DFT results

Q: What does PBEsol+SOC give for TiWAl3Sn in Fdd2 (remark: doubtful: it includes the strain energy of another functional's geometry)?
A: The mixing energy relative to TiWSn4 and TiWAl4 in the Fdd2 structure is 41.64 meV atom⁻¹.